trigonal Al$_3$Ga$_3$N$_5$As (P3m1) was studied in r²SCAN, where its crystallographic density D$_x$ equals 4.610 g/cc, its mean NN distance equals 1.952 Å, its unit-cell edge length a equals 3.101 Å, its lattice parameter c equals 18.82 Å and its average nearest-neighbor distance at the 4-coordinate Al site equals 1.888 Å.
tetragonal CrFe$_2$Ru (I4/mmm) was studied in GGA-PBEsol (remark: doubtful), where its crystallographic density D$_x$ equals 9.726 g/cc, its mean NN distance equals 2.505 Å, its unit-cell edge length a equals 3.542 Å, its lattice parameter c equals 7.206 Å and its average nearest-neighbor distance at the 12-coordinate Ru site equals 2.519 Å.
PtMoO4 (P21212) was studied in r²SCAN, where its crystallographic density D$_x$ equals 8.844 g/cc and its mean NN distance equals 1.968 Å.
tetragonal KLiSn$_4$Br$_{10}$ (I422) was studied in r²SCAN, where its crystallographic density D$_x$ equals 4.388 g/cc, its mean NN distance equals 2.866 Å, its unit-cell edge length a equals 8.257 Å, its lattice parameter c equals 14.65 Å and its mean first-shell distance at the Br site equals 2.959 Å.
Within r²SCAN+rVV10, orthorhombic AlB$_4$Sb$_3$P$_2$ (Fmm2) is found to have a crystallographic density D$_x$ of 4.118 g/cc, a mean NN distance of 2.045 Å, a unit-cell edge length a of 3.383 Å, a lattice parameter b of 6.431 Å, a lattice parameter c of 36.88 Å and a mean first-shell distance at the Sb site of 2.145 Å.
Within r²SCAN, BAl6P2As5 (Imm2) is found to have a crystallographic density D$_x$ of 3.472 g/cc, a mean NN distance of 2.367 Å, a unit-cell edge length a of 3.861 Å, a lattice parameter b of 3.870 Å, a lattice parameter c of 39.00 Å and an average nearest-neighbor distance at the 4-coordinate B site of 2.219 Å.
cubic NbCoSi (F-43m) was studied in GGA-PBEsol, where its crystallographic density D$_x$ equals 6.915 g/cc, its mean NN distance equals 2.412 Å, its unit-cell edge length a equals 5.570 Å and its average nearest-neighbor distance at the 4-coordinate Nb site equals 2.412 Å.
Within HSE06, tetragonal Ca$_4$Sn$_3$O$_{10}$ (I4/mmm) is found to have a crystallographic density D$_x$ of 4.985 g/cc, a mean NN distance of 2.125 Å, a unit-cell edge length a of 4.019 Å, a lattice parameter c of 27.91 Å and an average nearest-neighbor distance at the 6-coordinate Sn site of 2.012 Å.